{"compound": "Sn on In's site with added H near the interface of amorphous Al2O3 on amorphous In3GaZn2O8", "system": "0.0 Å into the amorphous Al2O3 from interface 1", "method": "HSE06", "remark": "one site in one model; shallow levels aren't counted", "thermodynamically stable charge state for all Fermi levels in the gap of amorphous In₃GaZn₂O₈ [e]": 2}